DFT results

We ran SevenNet-l3i5 (machine-learned potential) on trigonal HfMo₂C₃ (P3̄m1) and found that its C44 is 170.8 GPa, its Hill-averaged Poisson ratio is 0.324, its longitudinal acoustic velocity (polycrystalline average) is 6.913 km/s, its transverse acoustic velocity v_T in polycrystalline form is 3.524 km/s and its Debye temperature derived from elastic moduli is 527.4 K.
We ran HSE06 on Ca2CuGa (Fm-3m) and found that its C44 is 34.67 GPa, its Hill-averaged Poisson ratio is 0.255, its longitudinal acoustic velocity (polycrystalline average) is 4.301 km/s, its transverse acoustic velocity v_T in polycrystalline form is 2.467 km/s and its Debye temperature derived from elastic moduli is 282.0 K.
We ran EAM (force field) on hexagonal TiCu₂ (P6/mmm) and found that its C44 is 24.57 GPa, its Hill-averaged Poisson ratio is 0.316, its longitudinal acoustic velocity (polycrystalline average) is 4.831 km/s, its transverse acoustic velocity v_T in polycrystalline form is 2.505 km/s and its Debye temperature derived from elastic moduli is 346.1 K.
We ran PET-OMAD-S+D3(BJ) (machine-learned potential) on CdHgZn2Te4 (P3m1) and found that its C44 is 14.05 GPa, its Hill-averaged Poisson ratio is 0.354, its longitudinal acoustic velocity (polycrystalline average) is 3.245 km/s, its transverse acoustic velocity v_T in polycrystalline form is 1.543 km/s and its Debye temperature derived from elastic moduli is 166.4 K.
When Ti2RhSi2 (P4/mbm) is calculated with PET-OMat-S (machine-learned potential), the C44 is 113.4 GPa, the Hill-averaged Poisson ratio is 0.243, the longitudinal acoustic velocity (polycrystalline average) is 7.294 km/s, the transverse acoustic velocity v_T in polycrystalline form is 4.248 km/s and the Debye temperature derived from elastic moduli is 572.6 K.
When tetragonal LiYSn₂ (I4/mmm) is calculated with PET-OMat-S (machine-learned potential), the C44 is 8.18 GPa, the Hill-averaged Poisson ratio is 0.343, the longitudinal acoustic velocity (polycrystalline average) is 3.563 km/s, the transverse acoustic velocity v_T in polycrystalline form is 1.744 km/s and the Debye temperature derived from elastic moduli is 202.1 K.
We ran MACE-MPA-0 (machine-learned potential) on Ti5WC3 (P3m1) and found that its C44 is 12.16 GPa, its Hill-averaged Poisson ratio is 0.373, its longitudinal acoustic velocity (polycrystalline average) is 5.972 km/s, its transverse acoustic velocity v_T in polycrystalline form is 2.689 km/s and its Debye temperature derived from elastic moduli is 384.6 K.
When Na2CdSnTe4 (I-4) is calculated with MACE-MPA-0 (machine-learned potential), the C44 is 7.98 GPa, the Hill-averaged Poisson ratio is 0.363, the longitudinal acoustic velocity (polycrystalline average) is 2.398 km/s, the transverse acoustic velocity v_T in polycrystalline form is 1.113 km/s and the Debye temperature derived from elastic moduli is 109.7 K.